r²SCAN predicts that CN2Nb3(10-10) (P-62m) (13.3 Å thin film) has a surface energy of 2.8 J/m². r²SCAN predicts that a (100) film of MgLaIrGe2 (about 12 Å thick) has a density of states within about 0.2 eV of the Fermi level of 0.493 states/eV per atom. r²SCAN predicts that a neutral vacant P site (VP) (site 1 of 3) in AlIn5P4Sb2 (Pmm2) (24-atom host supercell) has a mean outward shift of the defect site's first shell of neighbours of -0.269 Å and a largest shift of a host atom of 0.860 Å. PBEsol predicts that AsGa4NP2(11-20) (P3m1) (5.6 Å thin film) has an electron affinity of 4.4 eV. LDA gives a (11-20) film of ScInAl (about 14 Å thick, with Cd for the outermost Al) a density of states within about 0.2 eV of the Fermi level of 0.623 states/eV per atom. PBEsol gives a neutral S-on-Se antisite (SSe) (site 3 of 3) in CdS3Se3Zn5 (Cm) (36-atom simulation cell, with respect to the elemental phases) a formation energy of -0.3 eV. r²SCAN predicts that a neutral vacant Zn site (VZn) (site 3 of 3) in Pd4Sr2Zn5 (Fmmm) (33-atom host supercell) has a mean outward shift of the defect site's first shell of neighbours of 0.031 Å and a largest shift of a host atom of 0.126 Å. r²SCAN predicts that Co3CuPt2Ti2 (Pm) has a formation energy of -0.4 eV per atom. r²SCAN predicts that a film, in (100) orientation, of Ir2Mg2Sr (thickness ≈ 11 Å, indices referred to the ordered cell, Co substituted for the outermost Ir) has a magnetic moment of 0.2 μB per atom. TASK gives ordered SrHf0.5Zr0.5O3 (P4/m) a hole mass (harmonic mean over directions) of 1.278 m_e and a median energy of the optical transitions of 10.75 eV. HSE12s predicts that a film, in (010) orientation, of InRuZr (~12 Å slab cut parallel to {001} of the tetragonal parent structure, with Cd occupying the outermost In sites) has a density of states within about 0.2 eV of the Fermi level of 0.708 states/eV per atom. r2SCAN+D3(BJ) gives a sheet of WMoSSe3 (P21/m) (1 layer) a hole mass (harmonic mean over directions) of 0.510 m_e. PBEsol predicts that B2Ta3(101) (P4/mbm) (7.2 Å thin film) has a work function of 3.9 eV. HSE06 predicts that InSc3Zn2 (P4/mmm) (remark: doubtful: it includes the strain energy of another functional's geometry) has a formation energy of -0.4 eV per atom. HSE03 gives NbO6ScSr2(010) (P21/c) (5.7 Å thin film) an electron affinity of 1.4 eV. PBEsol predicts that Mn3Ni(100) (I4/mmm) (3.5 Å thin film) has a magnetic moment of 3.1 μB per atom. vdW-DF2 gives BaCaNSbSr (Pmmm) a shear modulus (Hill average) of 32.29 GPa, a Young's modulus (Hill average) of 77.41 GPa, an energy of mixing from SrCa2NSb and SrBa2NSb in the P4/mmm structure of 36.66 meV/atom, a Poisson's ratio (Hill average) of 0.199, a longitudinal speed of sound in a polycrystal of 4.412 km/s and a transverse speed of sound in a polycrystal of 2.706 km/s. r²SCAN predicts that a neutral H interstitial in ZrCu2Sn (P63/mmc) (32-atom cell) has a density of states within about 0.4 eV of the Fermi level of 0.336 states/eV per atom. AM05 gives a neutral vacant Mg site (VMg) in B2CoMg2Rh5 (P4/mbm) (40-atom host supercell) a density of states within about 0.4 eV of the Fermi level of 0.649 states/eV per atom, a spin polarisation near the Fermi level of -32.09 %, a net spin moment of the cell of 10.95 μB and a largest spin moment on one atom of 1.972 μB. r²SCAN gives In2Mg6N (P4/mmm) a lattice constant a of 4.413 Å and a lattice constant c of 8.798 Å. r²SCAN gives Co3In3Ni4 (P2/m) a density of states within about 0.4 eV of the Fermi level of 0.662 states/eV per atom, a spin polarisation near the Fermi level of -36.53 % and a largest spin moment on one atom of 2.141 μB. HSE06 predicts that the (110) surface of La2NSeF (C2/m) (11.4 Å film) has an ionization energy of 5.1 eV. r²SCAN gives As incorporated on the S sublattice (AsS) (site 1 of 4) in CrCsP2S7 (C2) (substitution level 1/28) a lattice constant a of 8.656 Å, a lattice constant b of 9.674 Å, a lattice constant c of 7.018 Å, a mean distance from the doped site to its 2 nearest neighbours of 2.304 Å and a change in volume per atom of 1.564 %. r²SCAN gives Pb substituting for Sn in chalcopyrite ZnSnAs2 (I-42d) (1 in 8) a substitution energy of 0.6 eV. PBEsol gives Ca2MgS3 (Immm) a bulk modulus of 66 GPa. HSE06 predicts that TaV2W3 (P4/mmm) has a calculated band gap of 0.0 eV. r2SCAN+D3(BJ)-ATM gives AlCu8(110) (I4/mmm) (10.8 Å thin film) a work function of 4.5 eV. r²SCAN gives Sr incorporated on the K sublattice (SrK) in HgKRbTe (F-43m) (substitution level 1/8) a lattice constant a of 8.476 Å, a mean distance from the doped site to its 8 nearest neighbours of 3.513 Å and a change in volume per atom of 0.296 %. r2SCAN+D3(BJ) gives a 2D form of S3Se2TeZr3 (Cm) (N = 2 layers) a cleavage energy of 0.3 J/m². r²SCAN predicts that the (10-10) surface of NiAs-type NbS (P63/mmc) (14.1 Å film) has a surface energy of 0.9 J/m². vdW-DF-C09 predicts that I incorporated on the Te sublattice (ITe) (6-fold site) in a sheet of Bi3Te4 (with 25% iodine) (remark: doubtful) has a density of states within about 0.4 eV of the Fermi level of 0.582 states/eV per atom. HSE06 predicts that C5HfZr5 (P-1) has a density of states within about 0.4 eV of the Fermi level of 0.246 states/eV per atom.